SevenNet-l3i5 (machine-learned potential) gives L12 ScAl3 (Pm-3m) a lowest ω_opt(Γ) (< 0 if imaginary) of 184.8 1/cm.

GFN1-xTB (tight binding) predicts that ordered GaP0.2As0.8 (I-4m2) has a lowest ω_opt(Γ) (< 0 if imaginary) of 51.51 1/cm.